Calculated properties

Calculations on K2AgYBr6 [P21/c, #14] with r2SCAN+rVV10 yield a barycentre of the filled part of the Br 4p band referenced to the valence band edge Ev of -1.82 eV.

Calculations on NaTlCdCl6 [P-31c, #163] with r2SCAN+rVV10 yield a barycentre of the filled part of the Cl 3p band referenced to the valence band edge Ev of -1.10 eV.